formula & space group & theory & computed band gap [eV] \\
\hline
trigonal tungsten iridium cobalt silicide W2IrCo2Si4 & P3m1, no. 156 & DFT-HSE06 & 0.00 \\